We ran rev-vdW-DF2 on Ru(CH2CHCHCH2)_ads → Ru_ads + CH2CHCHCH2_ads on ruthenium (10-15) (remark: this method missed its lab check) and found that its activation barrier from the adsorbed reactant is 0.82 eV. We ran r²SCAN+rVV10//rev-vdW-DF2 on scission of a ring bond in cyclo[CCH(O)CH2CH2CCHCHCH]*, yielding CCHCHCHCCH2CH2CHO*, on Rh(111) (remark: the same calculation in rev-vdW-DF2 missed its lab check; the slab's lower magnetic state isn't used) and found that its activation barrier from the adsorbed reactant is 0.76 eV.